DFT results

* CdC₂H₃PO₃·H₂O (space group Pmn2₁, no. 31): r2SCAN and r2SCAN+rVV10 (remark: signs depend on the cell's orientation) r33^ion 1.32 pm/V, r23^ion -0.67 pm/V, r13^ion 0.93 pm/V, r51^ion 0.24 pm/V, r42^ion 0.20 pm/V
* zinc chromium nitride Zn₃CrN₄ (space group Pmn2₁, no. 31): r²SCAN constant-volume specific heat capacity at 298 K 0.482 J/g·K
* BaCr2As2 (space group I4/mmm): r²SCAN enthalpy of formation -0.74 eV atom⁻¹
* Ge3 O12 Sb4 (space group I-43d, no. 220), p-type conduction: r2SCAN+SOC Seebeck coefficient (1e+18 cm⁻³ doping, 300 K) 685 μV/K, Seebeck coefficient (1e+19 cm⁻³ doping, 300 K) 487 μV/K, Seebeck coefficient (1e+20 cm⁻³ doping, 300 K) 290 μV/K, Seebeck coefficient (1e+21 cm⁻³ doping, 300 K) 103 μV/K
* MgNb2O6 (space group Pbcn): r²SCAN Fröhlich electron-phonon coupling parameter for holes 4.72, hole-polaron binding energy Eb 404 meV, average LO phonon energy 80 meV
* Ag1 Mo3 O14 P2 (space group P2₁/m, no. 11): r2SCAN+U and HSE06 frequency of the most intense IR-active phonon 1012 cm^-1, band strength A of the most intense IR absorption 3129 km/mol, total infrared absorption intensity 21842 km/mol, max. polar LO freq. 1215 cm^-1
* Pb7SnTe8 (space group Fm-3m), electrons: HSE06+SOC Seebeck coefficient (1e+18 cm⁻³ doping, 300 K) -142 μV/K, Seebeck coefficient (1e+19 cm⁻³ doping, 300 K) -101 μV/K, Seebeck coefficient (1e+20 cm⁻³ doping, 300 K) -40 μV/K
* alphaII-oxovanadium(V) phosphate, at 300 K: r2SCAN+rVV10 frequency below which phonons contribute 50% of κL 117 cm^-1, frequency below which phonons contribute 90% of κL 333 cm^-1